Calculated properties

RPBE//rev-vdW-DF2 run on CF dissociation (CF* → C* + F*) on Ru(0001) with atomic nitrogen preadsorbed at 5.9 nm⁻², periodic surface cell of 1.02 square nanometres finished: forward barrier E_a,fwd, referenced to the adsorbed reactant = 1.68 eV, E_a of the reverse step, with the products adsorbed apart as the reference = 1.09 eV, change in transition-state energy from the clean surface, with both energies relative to the gas = 1.16 eV